Computed values

[r2SCAN] Zr2Ru3OsSi2(211) surface [Pn-3m, #224] (remark: may be polar): surface energy per unit area = 2.6 J/m²
[r2SCAN] ZrNb6Al5(20-21) surface [P6/mmm, #191]: surface energy per unit area = 2.0 J/m²
[r2SCAN] LiScTe2(10-12) surface [P3m1, #156]: surface energy per unit area = 0.3 J/m²
[r2SCAN] MnGa14SnAs16(312) surface [I-42m, #121] (remark: perhaps lowered by a distortion): surface energy per unit area = 0.9 J/m²